PET-OMat-S (machine-learned potential) gives Al3NiTa2 (P63/mmc, #194) a mean atomic volume of 14.8 Å3/atom.